Calculated properties

8H-zinc sulfide in P6_3mc by r2SCAN meta-GGA -> electron effective mass m* 0.20 m_e [measured: ZnS (phase not stated): electron mass = 0.28 m_e (300 K)]
tetragonal BrCl2CsPb in P4/mmm, -3% strain along the [100] axis, no transverse cell relaxation by DFT (PBE) -> electron effective mass m* 0.22 m_e
tetragonal KNbO6SrZr in P4/nmm, (001) plane strained biaxially by +2.25% by DFT (PBEsol) (remark: doubtful) -> electron effective mass m* 0.44 m_e
Hf3S5Se, isolated sheet, strained +0.75% along both in-plane axes by DFT (PBEsol) -> electron effective mass m* 0.40 m_e
orthorhombic AlBN2 in Pmc2_1, +2% strain applied along the [100] axis by DFT (PBEsol) -> electron effective mass m* 0.68 m_e
monoclinic BN2Na3 in P2_1/c, (100) plane strained biaxially by +0.8% by DFT (PBEsol) -> electron effective mass m* 0.45 m_e
monoclinic ordered SnGe1.5Si0.5N4 in Cm, +2.4% strain along the [001] axis, no transverse cell relaxation by DFT (PBEsol) -> electron effective mass m* 0.16 m_e
trigonal ordered WSe1.25Te0.75 in P3m1, -0.5% strain applied along the [1-100] axis by r2SCAN+rVV10 (remark: doubtful) -> electron effective mass m* 0.44 m_e
cubic tungsten trioxide in Pm-3m, (110) plane strained biaxially by +0.75% by DFT (PBE) (remark: doubtful) -> electron effective mass m* 0.24 m_e [measured: unstrained WO3 (P21/c): electron mass = 0.9 m_e (298 K, approximate value)]
rhombohedral BiF4K in R-3m by DFT-LDA (remark: doubtful) -> electron effective mass m* 1.31 m_e
trigonal ordered W0.5Mo0.5SeTe in P3m1, (0001) in-plane biaxial strain of +2%, no out-of-plane cell relaxation by MS2 -> electron effective mass m* 0.83 m_e
SSe5Sn3, isolated sheet, strained +2% along both in-plane axes by DFT-LDA -> electron effective mass m* 0.33 m_e
HgZn5S6 in P3m1 by LDA (VWN) -> electron effective mass m* 0.12 m_e
orthorhombic ordered Sn0.5Ge0.5S in Pmc2_1 by rev-vdW-DF2 -> electron effective mass m* 0.33 m_e
trigonal ordered Ge0.25Si0.75C in P3m1, +1.5% strain applied along the [0001] axis by DFT (PBEsol) -> electron effective mass m* 0.35 m_e
rhombohedral antimony trichloride in R-3, P = 1 GPa by rev-vdW-DF2 -> electron effective mass m* 1.18 m_e
S in P3221 by r2SCAN+D3(BJ) -> electron effective mass m* 0.64 m_e
orthorhombic P2S6Zr in Fdd2, (100) plane strained biaxially by +2.4% by GLLB-SC -> electron effective mass m* 1.82 m_e
trigonal ordered Ga0.5Al0.5P in P3m1, (11-20) plane strained biaxially by +1.2% by DFT (PBE) (remark: doubtful) -> electron effective mass m* 0.30 m_e
monoclinic Ba2F12GePb in C2/m, -4.5% strain along the [010] axis, no transverse cell relaxation by DFT (PBEsol) -> electron effective mass m* 1.20 m_e
trigonal ordered In0.25Ga0.25Al0.5N in P3m1 by DFT (PBEsol) -> electron effective mass m* 0.18 m_e
orthorhombic SeTe2Zn3 in Cmc2_1 by vdW-DF-cx -> electron effective mass m* 0.08 m_e
tetragonal O5SbTa in I4mm by DFT (PBEsol) -> electron effective mass m* 0.94 m_e
trigonal GeSi2 in P-3m1, (0001) plane strained biaxially by -2% by DFT-LDA -> electron effective mass m* 0.27 m_e